When MgCdHg2Te4 in No. 160 is calculated with rMS-RPBEl (remark: doubtful: it includes the strain energy of another functional's geometry), the enthalpy of formation is -0.4 eV per atom.

When Mo3WCr2Pd2N2 in Fmmm is calculated with r²SCAN (remark: doubtful), the enthalpy of formation is -0.1 eV per atom.

When Co2Sn3 in No. 194 is calculated with r²SCAN, the enthalpy of formation is 0.1 eV per atom.

When Pd2Ni3GeSi3 in No. 38 is calculated with PBEsol, the enthalpy of formation is -0.5 eV per atom.